crystal & case & theory & max atomic displacement (slab atoms, at the time of GaF escape) [Å] \\
\hline
GaN(10-10), with one F on each top Ga and one H on each top N & recoil ejection of GaF from the surface, kick along the outward normal to the group GaF as a whole, which has 3 Ga-N bonds to the surface and whose Ga lies 1.60 Å below the highest atom, 0.99 nm² cell at 0 K, one trajectory after a recoil of 11.17 eV & r2SCAN molecular dynamics & 0.79 \\